First-principles data

- massicot (lead monoxide): r2SCAN and r2SCAN+rVV10 highest polar longitudinal frequency 534 cm-1
- α-manganese(II) selenide: r2SCAN and HSE06 highest polar longitudinal frequency 232 cm-1